Computed values

When SnPt2STe4Se (space group No. 8) is calculated with HSE06+D3(BJ) (remark: doubtful: it includes the strain energy of another functional's geometry), the formation energy is -0.35 eV per atom. We ran r²SCAN on a thin film exposing the (100) face of TaV5C4 (about 12 Å thick (on the ordered crystal's own axes)) and found that its theoretical band gap is 0.00 eV. We ran HSE06+D3 on a free-standing 2D crystal of Sn3Ge2S2Se8 (space group No. 8) (2 layers) and found that its cleavage energy is 0.24 J/m². We ran r²SCAN on Ba3Fe2O5Br2 (space group No. 199) (remark: not the ground state) and found that its largest spin moment on one atom is 3.800 μB.